{"compound": "AlN", "system": "complex of an aluminum monovacancy and a substitutional gallium impurity at the aluminum site, charge 0, spin 3/2, about Cs symmetry, nucleus: Al with 4 N at 1.86 to 1.89 Å, 1.86 Å from the atom with the most spin, mean of 2 alike, the lower in isotropic coupling's size of 2 such", "method": "r2SCAN on HSE06 geometries", "remark": "the isotropic part lacks core polarization", "a_iso(²⁷Al) [MHz]": -8.12, "²⁷Al dipolar hyperfine coupling b (A_∥ = a_iso + 2b) [MHz]": 0.33}
{"compound": "h-BN", "system": "substitutional aluminum impurity at the boron site, at the measured lattice, charge -1, spin 1/2, about Cs symmetry, nucleus: N with 2 B at 1.41 Å and 1 Al at 1.78 Å, 3.63 Å from the atom with the most spin, mean of 2 alike", "method": "DD-PBE0 on HSE06 geometries", "remark": "this charge is never the stable one", "¹⁴N isotropic hyperfine coupling constant [MHz]": 3.56, "dipolar hyperfine coupling T of ¹⁴N (A∥ = A_iso + 2T) [MHz]": 0.53, "¹⁴N nuclear quadrupole coupling constant [MHz]": -1.98, "site spin magnetisation (Voronoi-cell integration) [electrons]": 0.008}
{"compound": "clean GaN(10-10)", "system": "Si atom (in H7NSi3; bonded to 3 H and N) of reacted trisilylamine (split into H7NSi3 (on N) and 2 × H (on Ga)), coverage 1.01 per nm²", "method": "PBEsol ΔSCF on r2SCAN+rVV10 geometries", "remark": "its lab check passed, but had no case like this; other products may be lower", "Si 2p3/2 BE (vs. E_vac of the adsorbate-free surface, one-point calibration to experiment) [eV]": 106.52}
{"compound": "TiSi", "space_group": "Pnma", "system": "Hf dissolved, rich limits set by the pure elements or spontaneous vacancies, ignoring other compounds", "method": "RPBE on r2SCAN geometries", "remark": "the same calculation in r2SCAN missed its lab check", "Q (V_Ti mechanism, equilibrium, Ti-rich, from the most stable site) [eV]": 6.30, "Si-rich equilibrium activation enthalpy of diffusion via V_Ti, with its most stable site as the zero of energy [eV]": 4.83}
{"compound": "4H-SiC", "system": "complex of a substitutional scandium impurity at the silicon site and a substitutional scandium impurity at the silicon site, on the quasi-cubic site of Si and the quasi-cubic site of Si, net spin 1 μB at charge -1 and 0 μB at charge -2", "method": "HISS", "remark": "the pair isn't bound at some charges; from an extrapolated curve; such barriers missed their lab check, and real ones can be far lower", "ΔE_b for hole capture, q = -2 (classical, from potential energy curves along the configuration coordinate) [eV]": 0.53}
{"compound": "layered hexagonal phase of AlN containing zinc at 8.33% and zirconium at 8.33% of the cation sites, constrained to stay flat", "system": "clamped to the wurtzite phase's (0001) plane at +1% biaxial strain, one quasi-random Al40Zn4Zr4N48 cell", "method": "r²SCAN", "remark": "not checked against measurements", "a-axis lattice constant [Å]": 3.200, "cell parameter c [Å]": 4.502}
{"compound": "initially bare amorphous HfO2, then with 15.1 HF per nm² added", "system": "recoil ejection of HfF3 from the surface, kick along the outward normal to the group HfF3 as a whole, which has 3 Hf-F bonds to the surface and whose Hf lies 1.54 Å below the highest atom, 1.19 nm² cell at 0 K, one trajectory after a recoil of 14.88 eV, the departing fragment being the kicked atoms with any ligands that hung on them, less any that have broken away", "method": "r2SCAN molecular dynamics", "remark": "may be off, as the trajectory didn't conserve energy well; a learned potential made the glass", "rise of the departing fragment at 14.8 fs [Å]": 0.51, "rise of the departing fragment at 31.3 fs [Å]": 1.04, "rise of the departing fragment at 47.8 fs [Å]": 1.52, "rise of the departing fragment at 67.3 fs [Å]": 2.03, "rise of the departing fragment at 88.3 fs [Å]": 2.52, "rise of the departing fragment at 110.8 fs [Å]": 3.02}
{"compound": "SiHI3 adsorbed on Ni-terminated δ-Ni2Si(100) (axes b < a < c) precovered with 2.9 PF3 per nm²", "system": "1.05 nm² cell", "method": "rev-vdW-DF2", "remark": "this method missed its lab check on clean surfaces; the layer rearranges into a higher form than its reference, and a lower one may exist; an adsorbate has partly split; an adsorbed state may be short-lived", "chemisorption or physisorption energy (negative if bound) [eV]": -2.34}
{"compound": "ZnO", "system": "complex of an interstitial lithium atom and a substitutional silver impurity at the zinc site, charge +1, Cs symmetry, atom: the defect's Li, with 3 O, 5 Zn and 1 Ag as neighbours", "method": "r²SCAN", "Einstein frequency along the stiffest axis (all other atoms fixed) [1/cm]": 634, "Einstein wavenumber along the intermediate principal axis (all other atoms fixed) [1/cm]": 454, "Einstein-oscillator wavenumber ν̃_E for one atom vibrating along its axis of smallest force constant in an otherwise rigid lattice [1/cm]": 362}
{"compound": "a single Zn adatom on Re(0001)", "method": "r2SCAN+rVV10", "remark": "this method missed its lab check on barriers", "E_a for hopping along the fast-diffusion direction [eV]": 0.143}
{"compound": "non-crystalline SiO2 having 1.4 free OH groups per nm² of surface", "system": "one impact of a neutral 25 eV H atom, incident along the normal, on a line that passes 0.34 Å from O 0.6 Å below the top and 1.46 Å from Si 1.2 Å below the top, slab at 0 K, at the moment of the greatest force on the projectile", "method": "r²SCAN", "remark": "not checked against measurements; one trajectory, not a mean; a learned potential made the glass", "potential energy change ΔE_pot from the resting slab and far-off projectile [eV]": 15.07}
{"compound": "Mo(C6H6)2 on an otherwise clean Ru(0001) surface", "system": "coverage 0.99 per nm², intact", "method": "r2SCAN+rVV10", "remark": "partly dissociated, with a bond stretched by over 18%; at best metastable, as a reacted form is lower in r2SCAN+rVV10", "q_ads (Bader, net) [e]": -0.20}
{"compound": "α-quartz GeO2", "system": "substitutional aluminum impurity at the germanium site, charge 0, spin 1/2, about C1 symmetry, nucleus: Ge with 4 O at 1.73 to 1.75 Å, 3.71 Å from the atom with the most spin", "method": "HSE06", "remark": "HSE06, which gave the structure, may spread the hole too far", "e²qQ/h of ⁷³Ge [MHz]": -14.2, "η_Q": 0.69, "site spin magnetisation (Voronoi-cell integration) [electrons]": -0.001}
{"compound": "the reaction Si3H8* + Br* → SiH3SiH2SiH2* + HBr* on Si-terminated Mo3Si(110) precovered with 7.4 Br per nm²", "system": "1.35 nm² cell", "method": "r2SCAN+rVV10//rev-vdW-DF2", "remark": "the same calculation in rev-vdW-DF2 missed its lab check on clean surfaces' barriers; it may split as it lands; the barrier may be too high, as the path starts above the reactants' lowest state; the layer rearranges into a higher form than its reference, and a lower one may exist", "E_act vs. separately adsorbed reactants [eV]": 2.38}
{"compound": "aqueous cleavage of the Si-O bond of Si(OH)-O at a bridgehead of the cage Si(OSiH2O)3SiH (a cluster model of SiO2) by water (helped by H3PO4)", "system": "3 further explicit waters, etchant at 1 mol/L, associative path", "method": "LC-ωPBE-D3(BJ)/SMD//B3LYP-D4", "remark": "this method missed its lab check", "Gibbs energy change ΔG for forming the prereaction complex from the separated reactants at 25 °C [kJ mol⁻¹]": 22.4, "Gibbs free energy of the first transition state (Si-O bond formation and H transfer) relative to the separated reactants at 25 °C [kJ mol⁻¹]": 80.8, "G_rel of the intermediate (adduct, 25 °C, separated reactants as reference) [kJ mol⁻¹]": 83.2, "ΔG(TS2, Si–O cleavage + H transfer) vs. separated reactants at 25 °C [kJ mol⁻¹]": 83.0, "G(product complex) − G(separated reactants) at 25 °C [kJ mol⁻¹]": 25.5}
{"compound": "TaB2", "space_group": "P6/mmm", "system": "interstitial carbon atom, most stable site, C next to 2 B, host B displaced off the lattice sites", "method": "r²SCAN", "remark": "the real crystal is probably full of vacancies, unlike this ideal one", "QTAIM atomic charge q(C) [e]": -2.40, "volume of the C atom's Bader basin [Å³]": 9.4}
{"compound": "hexagonal wurtzite Al0.75Sc0.25N with a cation-site Be fraction of 2.08% and an anion-site O fraction of 2.08%", "system": "stress-free, one quasi-random Al35Sc12BeN47O cell, uniform polarization reversal through the layered hexagonal structure", "method": "LDA", "remark": "not checked against measurements", "activation barrier for ferroelectric switching [meV per formula unit]": 80.7, "ΔE(reversed − initial), same dopant site occupancy [meV per formula unit]": 4.1, "P_s along c (ΔP/2) [μC/cm2]": 115.3}
{"compound": "MoSi2", "space_group": "I4/mmm", "system": "interstitial oxygen (O_{i}) diffusion, at the highest saddle for diffusion within the (001) plane, O next to 2 Si and 1 Mo", "method": "r²SCAN", "remark": "rough, from a coarse k-mesh", "relaxation volume [Å³]": 11.1}
{"compound": "amorphous oxide of In and Zn in the atomic ratio 5:1", "system": "In atom (bonded to 5 O; 1.98 Å from the defect) at an O vacancy holding one H (charge +1; as H on metal; the missing O was bonded to 3 In; nearest metals In at 1.9 Å, In at 2.0 Å, In at 2.1 Å, Zn at 3.5 Å and In at 3.5 Å)", "method": "r²SCAN", "remark": "not checked against measurements; a learned potential made the glass; without the cell's charged background, about 0.2 eV higher per unit of positive charge; with the core hole its sign may differ", "In 1s binding energy shift in the initial-state approximation, relative to the In mean in the pristine film [eV]": 0.25, "initial-state contribution to the In 1s binding energy shift, referenced to the same atom with no defect present [eV]": -0.04}
{"compound": "ordered Ga0.875Al0.125As", "space_group": "F-43m", "system": "substitutional phosphorus impurity at the gallium site, an ordered alloy, on the 4a site with 4 As neighbours at a mean 2.46 Å, in the growth that favours it most, with chemical potentials relative to the elements of -0.24 eV for P and -0.9 eV for Ga", "method": "r2SCAN with HSE06 band edges", "remark": "not checked against measurements", "defect formation energy of the +2 charge state for E_F at the valence band edge [eV]": 0.70, "defect formation energy of the +1 charge state for E_F at the valence band edge [eV]": 1.30, "defect formation energy of the 0 charge state for E_F at the valence band edge [eV]": 2.27, "energy of defect formation with the Fermi level at the gap centre [eV]": 2.04}
{"compound": "GaAs", "system": "substitutional zirconium impurity at the gallium site, charge 0, spin 1/2, about D2 symmetry", "method": "HSE06", "combined contribution of all arsenic atoms to the net spin magnetisation [electrons]": 0.13, "combined contribution of all gallium atoms to the net spin magnetisation [electrons]": 0.13, "combined contribution of all zirconium atoms to the net spin magnetisation [electrons]": 0.74}
{"compound": "reactant complex (RC) of the oxidative addition Mo(CO)5(g) + HBr(g) → MoHBr(CO)5(g)", "system": "singlet", "method": "PW6B95-D3(BJ)//ωB97X-D3(BJ)", "remark": "not checked against measurements", "enthalpy relative to the separated reactants at 298 K [kJ mol⁻¹]": -58.8}
{"compound": "adsorbate-free (0001) surface of the α polymorph of Al2O3", "system": "band of the antisymmetric C-H stretch of CH3 bonded to Si (mixed with the antisymmetric C-H stretch of CH3 bonded to N; 4 modes per cell) at the reacting site after the step SiMe2(NMe2)2 → SiMe2(NMe2)* + NMe2*, 1.4 nm² cell", "method": "r2SCAN+rVV10", "remark": "not checked against measurements; other bonds also changed, which the equation doesn't show; the product may have lower forms", "IR band intensity per simulation cell (electric field along the surface normal) [km/mol]": 11}
{"compound": "amorphous InGaZnO4", "system": "O atom (bonded to 3 Ga; 2.76 Å from the defect) at an O vacancy with one H 2.3 Å away (charge -1; as H on metal; the missing O was bonded to 1 In and 2 Ga; the metals nearest to the vacant site are Ga at 1.5 Å, Zn at 1.6 Å, Zn at 2.3 Å, Ga at 2.5 Å and Ga at 3.0 Å)", "method": "HSE06 on r2SCAN geometries", "remark": "such values missed their lab check; a learned potential made the glass; metals trap two of the electrons, and in HSE06 such forms are almost never as stable as charge +1", "¹⁷O quadrupolar coupling constant C_Q [MHz]": 5.18}
{"compound": "the aqueous oxidation of the Si-Si bond of SiH(OH)-Si on an edge of a ten-atom cage cut from silicon and capped with H, as on a (100) face (a cluster model of silicon) by H2O2 with HCl", "system": "3 further explicit waters, etchant at 1 mol/L, its parts already together, multistep oxidation", "method": "ωB97M-V/SMD//B3LYP-D4", "remark": "this method missed its lab check", "gas-phase electronic energy component of the Gibbs free energy of activation at 25 °C [kJ mol⁻¹]": 56.2, "continuum solvation contribution to ΔG‡ at 25 °C [kJ mol⁻¹]": -8.3, "zero-point component ΔE_ZPE of the Gibbs activation energy at 25 °C [kJ mol⁻¹]": -4.4, "thermal enthalpy part of the Gibbs energy barrier at 25 °C [kJ mol⁻¹]": -1.9, "entropy correction (-TΔS) to the Gibbs activation energy at 25 °C [kJ mol⁻¹]": 59.9}
{"compound": "amorphous oxide of In and Ga in the atomic ratio 1:5", "system": "Ga atom (bonded to 4 O; 2.68 Å from the defect) at an O vacancy holding one H (charge -1; as H on metal; the missing O was bonded to 1 In and 2 Ga; nearest metals Ga at 1.4 Å, Ga at 1.6 Å, In at 2.4 Å, Ga at 2.9 Å and Ga at 3.4 Å)", "method": "r²SCAN", "remark": "such values missed their lab check; a learned potential made the glass; metals trap two of the electrons, and in HSE06 such forms are almost never as stable as charge +1", "gallium-71 quadrupolar coupling C_Q [MHz]": 22.5, "asymmetry parameter η of the electric field gradient tensor": 0.85}
{"compound": "reaction Ir(EtCp)(chd)* + H* → Ir(chd)* + EtCpH* on Ir(211) precovered with 5.5 H per nm²", "system": "1.82 nm² cell, EtCpH: 1-ethylcyclopentadiene, chd: 1,3-cyclohexadiene", "method": "rev-vdW-DF2", "remark": "this method missed its lab check on clean surfaces' barriers; an adsorbate's ring lies on the surface, and has nearly left its metal", "E_act vs. separately adsorbed reactants [eV]": 1.66}
{"compound": "SiMe3(NMe2) adsorbed on graphite(0001)", "system": "coverage 0.77 per nm², intact", "method": "r2SCAN+rVV10", "substrate deformation energy E_def,sub [eV]": 0.00, "E(adsorbate in adsorbed geometry) − E(relaxed free adsorbate) [eV]": 0.01, "E_int between the deformed adsorbate and surface [eV]": -0.61, "adsorption energy contribution from nonlocal vdW correlation [eV]": -0.44}
{"compound": "AlP", "space_group": "F-43m", "system": "in shear on (111) along [-1-12], other stresses relaxed", "method": "PBEsol", "τ_true(γ = 21%) [GPa]": 9.59, "τ_true(γ = 24.5%) [GPa]": 11.1}
{"compound": "glassy GaF3", "system": "ligand transfer F* + TiCl4 → Cl* + TiFCl3, which hands Cl to a top Ga atom (originally bonded to 5 F), 1.39 nm² cell", "method": "HSE06-D3(BJ)//r2SCAN+rVV10", "remark": "r2SCAN+rVV10 missed its lab check on barriers; a higher saddle may lie on the way; a ligand has nearly transferred in the adsorbed state; a lower path may exist; one site of one small amorphous model; the barrier may be largely the molecule's release from another site; the saddle may be that of another motion", "activation energy from the adsorbed state [eV]": 0.16}
{"compound": "bare Co(0001)", "system": "band of the C-H stretch of CH bonded to two C and Co (2 modes per cell) at the reacting site after the step aniline → NHPh* + H* (aniline dissociates at a bond to H), 0.8 nm² cell", "method": "PBEsol", "remark": "such values missed their lab check in r2SCAN+rVV10; the product may have lower forms", "intensity-weighted centroid of the harmonic frequencies [1/cm]": 3070}
{"compound": "amorphous oxide of Ga and Zn in the atomic ratio 1:2", "system": "O atom (bonded to 3 Ga; 3.03 Å from the defect) at an O vacancy (charge 0; the missing O was bonded to 2 Ga and 1 Zn; nearest metals Zn at 1.5 Å, Ga at 1.9 Å, Ga at 2.4 Å, Zn at 3.2 Å and Zn at 3.4 Å)", "method": "r²SCAN", "remark": "not checked against measurements; a learned potential made the glass; with the core hole its sign may differ", "O 1s binding energy shift in the initial-state approximation, relative to the O mean in the pristine film [eV]": 0.23, "initial-state contribution to the O 1s binding energy shift, referenced to the same atom with no defect present [eV]": 0.07}